Computed values

| Compound | Case | Method | Result |
|---|---|---|---|
| gaseous TeEtCl | name: chloro(ethyl)tellurium | ωB97X-D3(BJ) | Te-C distance (center to ligand) 2.125 Å; Te-Cl distance 2.331 Å; C-Te-Cl angle 94 degrees |
| gaseous TeEt2⁺ | doublet, cation of: diethyltellurium | ωB97X-D3(BJ) | Te-C distance (center to ligand) 2.113 Å; C-Te-C angle 98 degrees |
| gaseous Te(iPr)F⁻ | doublet, anion of: fluoro(isopropyl)tellurium | ωB97X-D3(BJ) | Te-C distance (center to ligand) 2.148 Å; Te-F distance 2.313 Å; C-Te-F angle 78 degrees |